Formula; Symmetry; Case; Method; Remark; Result
bare W(110) slab; -; "bis(ethylcyclopentadienyl)ruthenium adsorbed on a full inhibitor layer of butylphosphonic acid (bound by BuPO3H2 → PC4H10O3* + ½ H2; 5.4 per nm²), less one molecule per cell,, cell footprint 1.48 nm², gas pressure set to 10 Pa"; transition-state theory on optB88-vdW//r²SCAN+rVV10; "not checked against measurements; the reference layer relaxed to a lower form; with estimated vibrations"; log10 of the equilibrium fractional coverage by the intact molecule, ignoring reactions (250 °C) -7.9
one Al atom on a suspended 1H-MoS2 monolayer having a single upper-face S vacancy, with 6% biaxial tensile strain; -; -; r²SCAN+rVV10; this method missed its lab check; "binding energy (at its deepest site, against the free atom, positive if bound) 4.04 eV; energy relative to the free atom (at the transition state for passing through) -1.95 eV; energy relative to bulk Al (at its deepest site) -0.30 eV; energy relative to bulk Al (at the transition state for passing through) 1.78 eV; energy relative to an adatom on the pristine sheet (at its deepest site) -1.57 eV; energy relative to an adatom on the pristine sheet (at the transition state for passing through) 0.51 eV"
orthorhombic (Pca2_1) ZrO2(111) ferroelectric capacitor with N-terminated WN(0001) electrodes at zero bias; -; 6 cation layers in the film, WN (NiAs prototype) strained to the film's in-plane lattice, sharp-interface monodomain model, P defined with respect to cubic fluorite, layers indexed from tail to head of P; r²SCAN+rVV10; "not checked against measurements; an electrode reconstructed"; "out-of-plane polar cation-anion offset in cation plane 1 0.00 Å; out-of-plane polar cation-anion offset in cation plane 2 0.09 Å; out-of-plane polar cation-anion offset in cation plane 3 0.10 Å; out-of-plane polar cation-anion offset in cation plane 4 0.11 Å; out-of-plane polar cation-anion offset in cation plane 5 0.11 Å; out-of-plane polar cation-anion offset in cation plane 6 0.19 Å"
monoclinic (P21/c) HfO2 with Si on 6.25% of the cation sites; -; clamped to the polar phase's (001) plane at -2% biaxial strain, in its own lowest orientation, one quasi-random Hf30Si2O64 cell; DFT-r2SCAN; not checked against measurements; "shortest edge of the pseudocubic cell 4.897 Å; middle edge of the pseudocubic cell 5.192 Å; longest edge of the pseudocubic cell 5.347 Å"
RuF3 on Ru(0001); -; -; detailed balance with unit sticking on optB88-vdW//rev-vdW-DF2; "the same calculation in rev-vdW-DF2 missed its lab check on binding energies; some starts fell apart, so it may be short-lived"; "log10 of the desorption rate constant in s⁻¹ (200 °C) -28.2; log10 of the desorption rate constant in s⁻¹ (300 °C) -20.0; log10 of the desorption rate constant in s⁻¹ (400 °C) -14.2"
amorphous form of InGaZnO4; -; "O atom (bonded to 1 In and 3 Zn; 2.83 Å from the defect) at an O vacancy holding one H (charge +1; as H on metal; the missing O was bonded to 3 In; nearest metals In at 2.0 Å, In at 2.1 Å, In at 2.3 Å, Zn at 3.1 Å and In at 3.1 Å)"; HSE06 on r²SCAN geometries; "such values missed their lab check; a learned potential made the glass"; quadrupole coupling C_Q of ¹⁷O -1.26 MHz
Zr3Te; I-4; r2SCAN structure; HSE06 + Boltzmann transport with a constant relaxation time; the same calculation in r2SCAN missed its lab check on Hall coefficients for a constant mean free path; "ordinary weak-field Hall coefficient at 295 K (negative if electron-like) (field along a) 1.76 ×10⁻¹⁰ m³/C; ordinary weak-field Hall coefficient at 295 K (negative if electron-like) (field along c) 8.27 ×10⁻¹⁰ m³/C; ordinary weak-field Hall coefficient at 295 K (negative if electron-like) (averaged over directions) 3.93 ×10⁻¹⁰ m³/C"
SiO2 on relaxed Si0.75Ge0.25(001); -; "Si atom (bonded to 2 O at 1.62 to 1.65 Å, 1 Si at 2.37 Å and 1 Ge at 2.43 Å; 1.0 Å into the Si0.75Ge0.25 from the interface) in a stack"; r²SCAN ΔSCF on HSE06 geometries; "atoms' shifts narrowly missed their lab check; one small model of the interface; the alloy is an ordered stand-in; the frozen core made Si's shifts 12% too large in test molecules"; core-level Si 2p binding-energy shift (relative to the mean line inside the Si0.75Ge0.25) 2.05 eV
wet-chemical oxidation of SiGe by aqueous peracetic acid as modeled at the Ge-H bond of the Ge(SiH3)2(OH)-H cluster; -; etchant conc. 1 M, single-step oxidation, 3 added explicit H₂O; ωB97M-V/SMD//B3LYP-D4; "this method missed its lab check; probably too high, as this functional overestimates saddles with a long O-O bond"; Gibbs energy of the transition state relative to the separated reactants (Ge-O forms, H-O forms, Ge-H breaks, O-O breaks and 2 H transfers, 25 °C) 126.6 kJ/mol
gas-phase reaction HfCl3(NMe2) → HfCl2(NMe2) + Cl; -; -; PBE0-D3(BJ); not checked against measurements; "bond dissociation enthalpy at 298 K 506.5 kJ/mol; reaction entropy at 298 K and 1 bar 132 J/(mol K)"
step in which adsorbed Al(C2H5)2 and adsorbed CuI react to give adsorbed Al(C2H5)2I and adsorbed Cu on Al-terminated θ-CuAl2(001); -; -; rev-vdW-DF2; "this method puts whole depositions too far uphill; the surface itself rearranges"; reaction energy (each species adsorbed separately) 0.03 eV
amorphous In-Ga-Zn oxide (In:Ga:Zn = 4:2:3); -; "In atom (neighbours O at 2.03, 2.14, 2.14 and 2.23 Å; H at 1.86 Å; nearest metal Ga at 3.12 Å; 1.86 Å from the defect) at an O vacancy holding one H (charge +1; as H on metal; the missing O was bonded to 3 In; nearest metals In at 2.0 Å, In at 2.2 Å, In at 2.2 Å, Ga at 3.0 Å and Zn at 3.1 Å)"; DFT-r2SCAN; "not checked against measurements; a learned potential made the glass; without the cell's charged background, about 0.2 eV higher per unit of positive charge; with the core hole its sign may differ"; "initial-state In 1s binding-energy shift (relative to its element's mean in the defect-free film) 0.25 eV; initial-state In 1s binding-energy shift (relative to the same atom without the defect) 0.57 eV"